Simulation summary

| Formula | Case | Method | Remark | Shift in activation energy due to zero-point vibrations [eV] |
|---|---|---|---|---|
| Cl diffusion into the Si-terminated (112) surface of tetragonal MoSi₂ | Cl areal density 1.2 nm⁻², initial state: most stable surface site, final state: most stable subsurface site no deeper than 2.15 Å | rev-vdW-DF2 | not checked against measurements; a lower route may have been missed; rough, as the saddle is mainly a motion of other atoms; the saddle leads to a state with a displaced host atom | 0.01 |